[GLLB-SC] PbAsO3 (Fm-3m): calculated smallest direct gap = 1.872 eV
[GW (G₀W₀@PBE)] Al₂PAs (P3m1): calculated smallest direct gap = 2.570 eV
[DFT-PBEsol] Sn₂GeSi₃N₈ (Pm), -1% biaxial strain in the (001) plane: calculated smallest direct gap = 1.988 eV
[PBE0@PBE] W2Se3Te, sheet: calculated smallest direct gap = 2.509 eV